Calculations on the etch step (*O)3SiF + H(g) → (*O)2SiHF + *O• (H• breaking the Si-O back bond, from the Si side) on α-cristobalite SiO₂(101) with a surface fluorine density of 4.9 nm⁻² (1.63 nm² supercell) with rev-vdW-DF2//r2SCAN+rVV10 (remark: r2SCAN+rVV10 missed its lab check on barriers; a lower path may exist; semilocal DFT tends to lower or remove radicals' barriers; the saddle may be that of another motion) yield an energy barrier from the adsorbed reactants to the transition state of 1.68 eV, an E_TS (relative to separated reactants) of 1.63 eV, an E_a (reverse) of 0.06 eV and an effective barrier (largest energy rise from an earlier to a later state along the pathway) of 1.68 eV.

Calculations on the reaction CH3* + H* → CH4(g) (recombinative desorption) at two neighbouring rebonded atoms at a step's foot (Si-CH3 and Si-H) on otherwise Cl-terminated Si(001)-(2×1) with rebonded SB steps (surface cell area 4.73 nm²) with HSE06-D3(BJ)//r2SCAN+rVV10 (remark: r2SCAN+rVV10 missed its lab check on barriers; a state with two lone dangling bonds may have a lower, spin-polarized form) yield an E_a of 3.00 eV and a reverse barrier from the adsorbed products of 0.95 eV.